(101) surface of α-cristobalite SiO<sub>2</sub> with 4.9 Q³ silanols/nm², band of the antisymmetric N-C stretch of CH3 bonded to N (3 modes per cell) at the reacting site after the step Zn-O-H* + Hf(NMe2)4 → Zn-O-Hf(NMe2)3* + HNMe2 (earlier: ZnMe2 binds at O-H and loses Me as CH4, then H2O replaces the grafted group's Me with OH, releasing CH4), 1.6 nm² cell | DFT (PBEsol) (remark: the product may have lower forms) | average length of the bonds undergoing the stretching vibration 1.452 Å
SiO<sub>2</sub> on Si<sub>0.75</sub>Ge<sub>0.25</sub>(110) strained to the silicon lattice, Si dangling bond (backed by three Si, a centre of the Pb family) near the interface, 0.7 Å into the Si0.75Ge0.25 from interface 2, total charge 0, reaction: Si-H + H2O → Si-OH + H2 | r2SCAN+rVV10 (remark: one path at one site in one model; the bonds that change differ from those named; the reactants have a lower arrangement; not checked against measurements) | relative energy of the initial configuration (zero: neutral passivated defect alone + gaseous H<sub>2</sub>O) 0.27 eV
polar orthorhombic (Pca21) HfO2 with Mg on 6.25% of the cation sites and W on 6.25% of the cation sites, stress-free, one quasi-random Hf28Mg2W2O64 cell | r2SCAN+rVV10 | average QTAIM atomic charge of Mg 1.77 e | average QTAIM atomic charge of Hf 2.73 e | average QTAIM atomic charge of W 3.14 e | average QTAIM atomic charge of O -1.35 e
GaInO<sub>4</sub>Zn [R3m, no. 160], Ag<sub>Zn</sub> defect, ordered model, charge +1, no free-carrier scattering, 1e20 defects/cm³ | HSE06 (partly with r2SCAN force constants) + T-matrix and Boltzmann transport (remark: the same calculation in r2SCAN missed its lab check on dopants that give free carriers; the defect's scattering is probably a little low; the real, disordered material conducts heat much less well) | 300 K lattice thermal conductivity k<sub>⊥c</sub> 19.9 W/m·K | lattice thermal conductivity along the c axis at 300 K 14.8 W/m·K
unsupported 5-cation-layer HfO<sub>2</sub> (111) slab cleaved from the centrosymmetric orthorhombic Pbcn phase, indexed on a 4.9 × 5.7 × 5.2 Å cell, at -1.5% biaxial strain, bare | r2SCAN+rVV10 (remark: not checked against measurements; it may have no barrier to the lower form; only metastable) | mean cation q<sub>Bader</sub> (cation layer 1 from the higher-E<sub>vac</sub> face) 2.61 e | mean cation q<sub>Bader</sub> (cation layer 2 from the higher-E<sub>vac</sub> face) 2.66 e | mean cation q<sub>Bader</sub> (cation layer 3 from the higher-E<sub>vac</sub> face) 2.66 e | mean cation q<sub>Bader</sub> (cation layer 4 from the higher-E<sub>vac</sub> face) 2.66 e | mean cation q<sub>Bader</sub> (cation layer 5 from the higher-E<sub>vac</sub> face) 2.63 e
decomposition step of surface-bound cyclic C(CH<sub>3</sub>)CH(O)CHCCH to cyclic C(CH<sub>3</sub>)CCCHCH(O) plus adsorbed H on Ir(100) | harmonic transition-state theory on optB88-vdW//rev-vdW-DF2 (remark: the same calculation in rev-vdW-DF2 missed its lab check on barriers) | log10 of the forward rate constant in s⁻¹ at 200 °C 8.7 | log10 of the forward rate constant in s⁻¹ at 300 °C 9.5 | log10 of the forward rate constant in s⁻¹ at 400 °C 10.1 | log10 of the reverse rate constant in s⁻¹ at 300 °C, per site at unit coverages 8.0
amorphous In-Zn oxide (In:Zn = 1:2), O atom (bonded to 2 In and 1 Zn; to 2 In and 2 Zn without the defect; 2.70 Å from the defect) at an O vacancy holding two H (charge 0; as two H on metals; the missing O was bonded to 2 In and 1 Zn; nearest metals Zn at 1.8 Å, In at 1.9 Å, In at 2.4 Å, In at 3.1 Å and Zn at 3.6 Å) | LAK on r2SCAN geometries (remark: such values missed their lab check; a learned potential made the glass) | NQCC C_Q for ¹⁷O 4.35 MHz
4H-CSi, complex of a vanadium substitutional on Si and a P substitutional on C, 4H polytype, charge 0, spin 1, on the quasi-cubic site of C and the quasi-cubic site of Si, about C3v symmetry, nucleus: P with 3 Si at 2.15 to 2.16 Å and 1 V at 2.28 Å, part of the defect, 2.28 Å from the atom with the most spin | PBEsol on HSE06 geometries | atomic spin population (Voronoi partitioning) 0.043 electrons
interstitial-type O defect near the boundary of non-crystalline HfO<sub>2</sub> on non-crystalline In<sub>2</sub>O<sub>3</sub>, 3.4 Å into the amorphous HfO2 from interface 2, bonded to 3 Hf + 1 O at charge 0, bonded to 3 Hf at charge -2, Fermi level at the VBM of amorphous In2O3, against O2 molecules | hybrid DFT (HSE06) (remark: one site in one model; not checked against measurements) | formation energy (q = 0) 1.17 eV | formation energy (q = -1) 3.80 eV
amorphous Ga-Zn oxide (Ga:Zn = 5:1), O atom (bonded to 2 Ga and 1 Zn; 2.66 Å from the defect) at an O vacancy holding one H (charge -1; as H on metal; the missing O was bonded to 3 Ga; nearest metals Ga at 1.9 Å, Ga at 2.0 Å, Ga at 2.5 Å, Ga at 2.9 Å and Zn at 3.0 Å) | DFT (r2SCAN) (remark: such values missed their lab check; a learned potential made the glass; metals trap two of the electrons; includes a lasting rearrangement of the glass) | NQCC C_Q for ¹⁷O 4.53 MHz | η (EFG) 0.39
the aqueous cleavage of the Si-Si bond of SiF2-Si on an edge of a ten-atom cage cut from silicon and capped with H, as on a (100) face (a cluster model of silicon) by NH2O⁻, 3 further explicit waters, etchant at 1 mol/L, associative path | PBE0-D3(BJ)/SMD//B3LYP-D4 (remark: this method missed its lab check; the change with temperature is unreliable) | decadic logarithm of the Eyring–Polanyi rate per bond in s⁻¹ at 80 °C with etchant at 1 mol dm⁻³ 6.2
cubic BN, (H<sub>i</sub> + Mg<sub>B</sub>) complex, charge -1, spin 1/2, about C3v symmetry, nucleus: H with 3 B at 1.61 Å, 1 Mg at 1.67 Å and 3 N at 1.83 Å, part of the defect and with the most spin | r2SCAN on HSE06 geometries (remark: this charge is never the stable one) | A<sub>iso</sub>(¹H) 1332 MHz | ¹H dipolar hyperfine coupling T (A∥ = a<sub>iso</sub> + 2T) 1.76 MHz | atomic spin population (Voronoi partitioning) 0.499 electrons
AlNi [Pm-3m, no. 221], atomic oxygen adsorbed on the (110) surface, unreconstructed, with the step along [1-11], on the vicinal (5 4 -1) surface with terraces 10.5 Å wide, one O per 9.9 Å of step, with O in the terrace's middle, bonded to 2 Al of the terrace and 1 Ni of the terrace | DFT (PBEsol) (remark: converged only to about 0.04 eV) | ΔΦ vs. clean surface, minimum of 2 distinct values 0.05 eV | ΔWF from the clean surface, higher of its 2 distinct values 0.06 eV
H abstraction from CH<sub>3</sub>OH* to give CH<sub>3</sub>O* and H* on Mo(321) bearing 1.2 PhEt per nm², 1.67 nm² cell, PhEt: ethylbenzene | harmonic transition-state theory on RPBE//rev-vdW-DF2 (remark: any barrier to entering the layer is left out) | log10 of the probability of reaction per impinging gas molecule at 300 °C, provided the layer does not block it -3.0
La on Pd's site in amorphous Pd80Si20, mean over sites | DFT (r2SCAN) (remark: a learned potential made the glass) | La Bader charge 1.50 e | atoms-in-molecules (AIM) volume of La 18.1 Å3 | magnetic moment on La 0 Bohr magnetons | d<sub>min</sub>(La–X), X = any neighbouring atom 2.77 Å
amorphous GeS2, reaction Ge-S + HCl → Ge-Cl + H-S of one molecule with one Ge-S bond, at one 2.22 Å bond picked as typical, with the attacked Ge bonded to 4 S, and the leaving S to 2 Ge at an angle of 106° to the bond | transition-state theory on r2SCAN+rVV10 (remark: not checked against measurements; a learned potential made the glass; may be several orders of magnitude too high; no tunnelling or back reaction) | log10(k/s⁻¹) at 25 °C, with the molecule already next to the bond -7.1 | log10 of the rate in s⁻¹, normalized per bond, at the equilibrium gas loading for 1 bar and 25 °C -8.6
gas-phase addition MoO2Cl2 + SiCl(CH3)3 → MoO(Si(CH3)3(O))Cl3 | transition-state theory with Eckart tunneling on r2SCAN-D4//ωB97X-D3(BJ) (remark: not checked against measurements; may be far slower at low pressure) | log10 of the bimolecular rate constant in cm³/(molecule·s) at 100 °C (high-pressure limit) -27.1 | log10 of the bimolecular rate constant in cm³/(molecule·s) at 200 °C (high-pressure limit) -24.7 | log10 of the bimolecular rate constant in cm³/(molecule·s) at 300 °C (high-pressure limit) -23.1 | log10 of the bimolecular rate constant in cm³/(molecule·s) at 400 °C (high-pressure limit) -21.9
α-GaN, Ca<sub>Ga</sub> defect, charge 0, spin 1/2, about Cs symmetry, nucleus: Ga with 4 N at 1.92 to 1.98 Å, 1.98 Å from the atom with the most spin | hybrid DFT (HSE06) (remark: the isotropic part lacks core polarization) | gallium-69 contact hyperfine constant -83.4 MHz | dipolar hyperfine coupling T(⁶⁹Ga) (A∥ = A<sub>iso</sub> + 2T) -2.03 MHz
diamond-cubic Ge, (V<sub>Ge</sub> + Sb<sub>Ge</sub>) complex, in its lowest form at each charge | hybrid DFT (HSE06) | P<sub>min</sub> (q = 0), lowest principal value of the elastic dipole tensor P<sub>ij</sub> (P > 0 for expansion) -13.3 eV | intermediate eigenvalue of the elastic dipole tensor in charge state 0 (positive for lattice expansion) -2.1 eV | highest principal component of the elastic dipole tensor, P<sub>max</sub> (charge state 0, positive for expansion of the host) 2.7 eV
Ga-Zn-O in the amorphous phase (Ga:Zn at. ratio 2:1), Ga atom (neighbours O at 1.83, 1.85 and 1.94 Å; nearest metal Zn at 2.84 Å; 1.85 Å from the defect) with the most spin in its sphere at an O vacancy (charge +1; the missing O was bonded to 2 Ga and 1 Zn; nearest metals Ga at 1.9 Å, Zn at 2.5 Å, Zn at 2.9 Å, Ga at 3.2 Å and Ga at 3.5 Å) | DFT (r2SCAN) (remark: not checked against measurements; a learned potential made the glass; this method's Ga and In couplings were 30 to 70% too small in two measured radicals; the isotropic part lacks core polarization; this form is never the stable one in HSE06) | ⁶⁹Ga Fermi-contact hyperfine constant 2771 MHz | ⁶⁹Ga hyperfine tensor principal component with the smallest absolute value 2702 MHz | principal ⁶⁹Ga hyperfine coupling constant of intermediate magnitude 2703 MHz | largest-magnitude principal value of the ⁶⁹Ga hyperfine tensor 2908 MHz
the (210) surface of antipolar orthorhombic (Pbca) Hf0.5Zr0.5O2, long axis a, with water at a chemical potential of -1.0 eV from a free molecule's energy at 0 K, lowest termination found | r2SCAN+rVV10 (remark: not checked against measurements) | surface water coverage 8.2 H2O per nm²
amorphous In-Ga-Zn oxide (In:Ga:Zn = 3:1:1), O atom (of a hydroxyl; neighbours Zn at 1.94 Å (which has 4 O), In at 2.29 Å (5 O), In at 2.33 Å (6 O); H at 0.969 Å; 0.97 Å from the defect) at interstitial H (charge +1; as a hydroxyl; nearest metals Zn at 2.3 Å, Zn at 2.5 Å, In at 2.6 Å, In at 2.8 Å and In at 2.8 Å) | r2SCAN with a full core hole (remark: such values missed their lab check; a learned potential made the glass; includes a lasting rearrangement of the glass) | defect-induced shift of the same atom's O K-edge onset 1.25 eV | O K-edge absorption centroid shift relative to the same atom without the defect 1.09 eV
lead-doped Si<sub>3</sub>Ge (P-4m2) containing 3.8×10²⁰ cm⁻³ of substitutional Pb_Ge (3.12% of that sublattice), ordered alloy, periodic array of neutral dopants, at the undoped r2SCAN lattice, no spin-orbit coupling | DFT (r2SCAN) (remark: not checked against measurements) | number of mobile carriers per dopant in the bands of the host 0.00
Ti at the Cu(111)/B1-TaN(111) CSL interface (Ta termination), one solute atom per 0.72 nm², matched at 13:9 surface cells, rotated by 13.9°, TaN strained by -2.3% and -2.3% | DFT (PBEsol) (remark: not checked against measurements; an idealized interface, with no sites tried inside the TaN; the partner has distorted) | E<sub>seg</sub>,min (from a bulk Cu substitutional site, negative if bound) -0.36 eV